Computed values

| Formula | Symmetry | Functional | Result |
|---|---|---|---|
| Ga2Mg3Ca2 | C2/m, monoclinic | r2SCAN meta-GGA | volume per atom 24.5 Å3/atom |
| K2NiC2O6 | R-3m, rhombohedral | HSE06 hybrid DFT | computed band gap 4.61 eV |
| NpY2O6 | Immm, orthorhombic | r2SCAN+U | net magnetization 0.00 μB per atom |
| In5Pt2La4 | P2/m, monoclinic | r2SCAN meta-GGA | spectral extent of optical hyperbolicity 0.00 eV; ⟨ε2^inter⟩ (800–2500 nm) 41 |
| Ti3SBr7 | P3m1, trigonal | r2SCAN+U+rVV10 | size of the S NMR quadrupolar coupling CQ 1.77 MHz; maximum sulfur nuclear quadrupole resonance (NQR) frequency 0.886 MHz |
| MnK2GeSe4 | I-42m, tetragonal | r2SCAN+rVV10 | density of states effective mass for electrons 0.67 m0; CB effective density of states at room temperature 1.4e+19 cm^-3; gap to the next-higher conduction band in the same spin channel 0.48 eV; effective mass of holes 3.7 m0; mdh* 6.5 m0; effective DOS Nv (T = 300 K) 4.1e+20 cm^-3 |
| Tl2HgBr8 | C2/m | r2SCAN+rVV10 | me*[100] 0.28 m0; me* along b 0.38 m0; effective mass of electrons along the ab-plane normal 0.62 m0 |
| SnAlMg6 | P4/mmm, tetragonal | r2SCAN meta-GGA | R at λ = 450 nm 80 %; R at λ = 550 nm 77 %; R at λ = 633 nm 76 %; R at λ = 650 nm 75 % |